Computed values

Si (space group Fd-3m), ordered alloy with Sn on 1 of 16 Si sites, neutral Si15Sn cell of symmetry F-43m, in tension along [111], other stresses relaxed; DFT (r2SCAN); interatomic distance for the most elongated Si–Si neighbor pair under 0% tensile strain: 2.389 angstrom; interatomic distance for the most elongated Si–Si neighbor pair under 1% tensile strain: 2.406 angstrom; interatomic distance for the most elongated Si–Si neighbor pair under 2.5% tensile strain: 2.433 angstrom; interatomic distance for the most elongated Si–Si neighbor pair under 5% tensile strain: 2.484 angstrom; interatomic distance for the most elongated Si–Si neighbor pair under 7.5% tensile strain: 2.540 angstrom; interatomic distance for the most elongated Si–Si neighbor pair under 10% tensile strain: 2.606 angstrom